Simulation summary

We ran rMS-RPBEl on La2MnReIn10 (space group I4/mmm) (remark: doubtful: it includes the strain energy of another functional's geometry) and found that its excess enthalpy over a mechanical mixture of P4/mmm LaMnIn5 and P4/mmm LaReIn5 is -5.572 meV/atom.